Computed values

Within DFT-HSE06, a copper substitutional on carbon in 3C-SiC (neutral, 3 unpaired electrons) (remark: its small supercell probably lowers the symmetry; from a small supercell, whose images affect the defect strongly) is found to have an on-site force constant of Cu (softest direction) of 17.4 eV/Å², an on-site force constant of Cu (intermediate direction) of 17.5 eV/Å² and an on-site force constant of Cu (stiffest direction) of 17.5 eV/Å².